{"formula": "CdBeTe2", "sg": "I-42d", "xc": "r²SCAN", "highest principal lattice thermal conductivity (LTC) at 300 K from an r2SCAN phonon BTE calculation [W/m-K]": 6.77}
{"formula": "DyCl3 (dysprosium(III) chloride)", "sg": "C2/m", "case": "temperature: 300", "xc": "r²SCAN+rVV10", "highest principal lattice thermal conductivity (LTC) at 300 K from an r2SCAN phonon BTE calculation [W/m-K]": 1.21, "average lattice thermal conductivity κL at 300 K without isotope scattering (Boltzmann transport equation, r2SCAN) [W/m-K]": 0.94, "four-phonon contribution to the total scattering rate of heat-carrying phonons at 300 K (BTE, r2SCAN) [%]": 30.0, "MFP below which phonons contribute 50% of κ_lat at 300 K (r²SCAN, BTE) [nm]": 10.7, "lattice thermal conductivity κa at 300 K from r2SCAN BTE calculations [W/m-K]": 1.21, "phonon thermal conductivity along b at 300 K from r²SCAN Boltzmann transport calculations [W/m-K]": 1.14}